Computed values

crystal & symmetry & theory & ρ$_{calc}$ [g cm⁻³] & decomposition energy (negative if stable) [meV/atom] & cohesive energy per atom [eV per atom] \\
\hline
Ba(SH)Br & P6$_{3}$mc & r2SCAN+rVV10 & 3.59 & 51 & 3.90 \\